Simulation summary

Crystal; Space group; Functional; Average bond length from Pb to its 3 closest atoms [Å]
SnPb5O8; P-1, #2; r²SCAN+rVV10; 2.209